First-principles data

Task: estimate the DFT (PBEsol) result for Ti3Ru3Ir2RhAl3 in Imm2.
Answer: formation energy -0.97 eV/atom

Task: estimate the DFT (PBEsol) result for RbLiHgF6 in P312.
Answer: formation energy -1.79 eV/atom